[r²SCAN] TaIrGe (P-43m): volume = 19 A^3/atom
[LDA] MgYSc4Se8 (R3m): electronic DOS in a window of about ±0.4 eV centered on the Fermi energy = 0.519 states/eV per atom
[LDA] Mg2PtSn(110) (P4/mmm), slab thickness = 8.9 Å: E_surf = 1.1 J/m^2
[HSE] Y4Ga3Au (Cm): formation energy per atom = -0.8 eV atom⁻¹